- Si diffusion along the Σ13 (510)[001] symmetric tilt grain boundary in bcc W: RPBE (remark: the same calculation in r2SCAN missed its lab check) Si–V pair migration energy along [1-50] (W sites) 4.33 eV, Si interstitial(cy) migration barrier along [001] 3.35 eV